Computed values

formula & space group & system & method & remark & ⁹¹Zr Fermi contact term A_iso [MHz] \\
\hline
monoclinic zirconia & P2₁/c & Al-Ga pair (Al_Zr–Ga_Zr), charge -1, spin 1/2, about C1 symmetry, nucleus: Zr with 7 O at 2.03 to 2.29 Å, 2.23 Å from the atom with the most spin & r²SCAN on HSE06 geometries & this charge is never the stable one; the isotropic part is numerically unsure by about 3 MHz; the isotropic part lacks core polarization; in a test radical the isotropic part was over 25% off the all-electron value & 7.28 \\